First-principles data

Au2Ta5TiHf2 (space group Pmma); DFT (r2SCAN); density: 15.38 g/cm³; energy above competing phases: 64 meV/atom; cohesive energy: 6.60 eV/atom; states at Fermi level: 0.95 per eV per atom
Sc4La4AsSe10Br (space group P1); DFT (r2SCAN); shear modulus: 30 GPa; Young's modulus: 78 GPa
V5B2HS(001) (space group I4/mcm); DFT (r2SCAN); work function: 4.22 eV
Ga16Cu15NaTe32 (space group P-4); HSEsol; magnetic moment: 0.00 μB per atom
K11Pt4H4S8O24Br2Cl7 (space group P1); DFT (r2SCAN); calculated band gap: 1.21 eV
Cr24KS36 (space group P-3m1); DFT (r2SCAN); shear modulus: 16 GPa; Young's modulus: 40 GPa
La5CoGa2 (space group Pbam); DFT (r2SCAN); density: 6.40 g/cm³; energy above competing phases: 25 meV/atom; cohesive energy: 4.13 eV/atom; states at Fermi level: 0.81 per eV per atom
YIrAl (space group Pnma), (101) surface; RPBE; adsorption energy of whole N2 in RPBE: -0.18 eV
RuZn6Hg10LiO18 (space group P1); DFT (r2SCAN); magnetic moment: 0.00 μB per atom
lutetium pyrosilicate (Lu2Si2O7) (space group Fd-3m), (110) slab; DFT (r2SCAN); surface energy: 1.26 J/m²
TaAgS3 (space group Cmcm); DFT (r2SCAN); formation energy: -0.80 eV per atom
β′-gadolinium molybdate; DFT (r2SCAN) (remark: the magnetic order is undecided); largest atomic moment: 6.86 μB; magnetisation: 0.00 T; lead of parallel spins over the best other order: 0.0 meV per magnetic atom
Ir2Os(111) (space group P4/mmm); r²SCAN+rVV10; work function: 5.07 eV
monoclinic LiVO3 (space group C2/c); r²SCAN+U; magnetic moment: 0.00 μB per atom
NiTc2O8 (space group P213); r²SCAN+U; shear modulus: 21 GPa; Young's modulus: 56 GPa
K2NiF4-type strontium orthotitanate, interstitial O (O(i)); DFT (r2SCAN); binding energy of one added O atom: -0.68 eV; volume that one added O atom takes up: 7.5 Å³; change of the cell's net moment with one O atom added: 0.00 μB
SnMgK2 (space group Cmcm); DFT (r2SCAN); formation energy: -0.24 eV per atom
Mg3Li2Ge2Se8 (space group Pc); hybrid DFT (HSE06); calculated band gap: 2.75 eV
V4Rh16Zn19Ge (space group Pm); DFT (r2SCAN); shear modulus: 69 GPa; Young's modulus: 183 GPa
SnPdIrHf2As(11-20) (space group R3m); DFT (r2SCAN); surface energy: 1.79 J/m²
MoNi2O6 (space group P-31m); r²SCAN+U; calculated band gap: 1.34 eV
Tc2AcGe2 (space group I4/mmm); DFT (r2SCAN); shear modulus: 33 GPa; Young's modulus: 89 GPa
Sn3HfAu7Mg8Na7Sb2O28 (space group P1); DFT (r2SCAN) (remark: with spin-orbit coupling); energy above competing phases: 46 meV/atom
spinel Ti3MgLi2O8; DFT (r2SCAN); density: 3.50 g/cm³; energy above competing phases: 14 meV/atom; cohesive energy: 6.06 eV/atom